First-principles data

When lautite (AsCuS) (Pnma, #62) ((001) plane strained biaxially by +2%) is calculated with DFT-r2SCAN, the density of states N(E) averaged over approximately E_F ± 0.4 eV is 0.089 states/eV per atom, the strain energy per atom is 4.444 meV/atom and the average in-plane stress (tensile positive) is 1.873 GPa.

When CeCu2LaSn2 (P-6m2, #187) is calculated with DFT-PBEsol (remark: doubtful), the density of states N(E) averaged over approximately E_F ± 0.4 eV is 1.310 states/eV per atom and the spin polarization near E_F is 45.10 %.

We ran DFT-PBEsol on Ti2VMoSi8 (C222) (+6.75% shear strain between [100] and [001]) and found that its density of states N(E) averaged over approximately E_F ± 0.4 eV is 0.378 states/eV per atom.

We ran PBEsol+D3 on AgGaSeTe (P3m1) and found that its density of states N(E) averaged over approximately E_F ± 0.4 eV is 0.523 states/eV per atom.